DFT results

HSE06+D3(BJ) predicts that Cl4 Te1 W1 (P-1) has a calculated min. direct gap of 1.490 eV, a directionally averaged hole effective mass (harmonic mean) of 1.279 m_0, a shear modulus (VRH average) of 7.17 GPa, an E_Hill of 18.16 GPa and an isotropic Poisson ratio (VRH) of 0.267.
DFT (PBEsol) gives Mg1 S4 Se1 Zn4 (R3m) (ε_biax = +1% in the (0001) plane) a calculated band gap of 1.59 eV.
PBEsol+SOC gives Nb1 Ta1 V1 (P3m1) (remark: doubtful: it includes the strain energy of another functional's geometry) an E_f of 0.06 eV atom⁻¹.
PET-OMat-S (machine-learned potential) gives Sn6SiC (P3m1) (+0.75% biaxial strain in the (0001) plane) an atomic volume of 29.5 Å3/atom.
r2SCAN meta-GGA predicts that LaPtGe2Al (I4mm) (on the lattice of LaPtGe2Si) has a lowest zone-center optical phonon frequency (negative if imaginary) of 80.70 cm-1.
PET-OMat-S (machine-learned potential) predicts that Ti2RuSi2 (Immm) (+1.6% biaxial strain in the (001) plane, other dimensions held) has a lowest zone-center optical phonon frequency (negative if imaginary) of 131.5 cm-1.
AM05 predicts that Ag1 Ga1 Te2 (I-42d) (-2.25% uniaxial deformation along [110], cell otherwise fixed) has a calculated min. direct gap of 0.392 eV. In experiments on unstrained Ag1 Ga1 Te2 (chalcopyrite, I-42d), the band gap is 1.32 eV (300 K).
DFT (PBEsol) gives Ge1 Hf1 O3 (R3m) a total (electronic + ionic) dielectric constant of 15.3.